DFT results

anisotropic Eliashberg theory in r2SCAN predicts that cubic La4Bi3Te [Pm-3m, cubic] has a Tc (anisotropic Eliashberg, r2SCAN) of 0.0 K.